crystal  system  theory  remark  result
F-Si(100) surface (2×1, 1 F on each dimer atom)  etch step (*Si)SiF3 + HCl(g) → *SiH + SiClF3(g) (HCl breaking the last Si-Si back bond; once the site has reacted with 2 F2), 1.18 nm² slab model  transition-state theory on RPBE//r2SCAN+rVV10  r2SCAN+rVV10 missed its lab check on barriers  common logarithm of the rate in s⁻¹ per empty site for crossing the barrier from the gas at 1 Torr and 25 °C -33.1; common logarithm of the rate in s⁻¹ per empty site for crossing the barrier from the gas at 1 Torr and 250 °C -17.7; common logarithm of the rate in s⁻¹ per empty site for crossing the barrier from the gas at 1 Torr and 600 °C -9.4
α-cristobalite SiO2(101) with 4.9 single silanols per nm²  reaction O-H* + HfBr4 → O-HfBr3* + HBr (first ligand exchange), 1.63 nm² cell  transition-state theory on HSE06-D3(BJ)//r2SCAN+rVV10  r2SCAN+rVV10 missed its lab check on barriers; a lower path may exist  lg(r/s⁻¹) per free surface site, gas → TS, 1 Torr, 400 °C 3.6; log10 of the rate coefficient in s⁻¹ for crossing the barrier out of the adsorbed state at 100 °C 4.8; log10 of the rate coefficient in s⁻¹ for crossing the barrier out of the adsorbed state at 200 °C 6.4; log10 of the rate coefficient in s⁻¹ for crossing the barrier out of the adsorbed state at 300 °C 7.5; log10 of the rate coefficient in s⁻¹ for crossing the barrier out of the adsorbed state at 400 °C 8.3